crystal; space group; method; remark; result
Ba3Fe2O5Br2; I213; r²SCAN+U; has imaginary modes; "frequency of the most unstable phonon mode -19 1/cm; highest phonon frequency ω_max 762 1/cm"
elpasolite K₂NaScF₆; -; r²SCAN; has imaginary modes; "frequency of the most unstable phonon mode -66 1/cm; highest phonon frequency ω_max 584 1/cm; ωLO,max at Γ 584 1/cm"